Calculated properties

1. Cu in hcp Ru at the symmetric tilt grain boundary with boundary plane (20-21) and rotation axis [1-210], one segregated atom for every 0.72 nm² of boundary: DFT (PBEsol) (remark: the same calculation in r2SCAN missed its lab check) impurity segregation energy from substitutional solution in bulk ruthenium, energetically most favourable site (negative if bound) -0.55 eV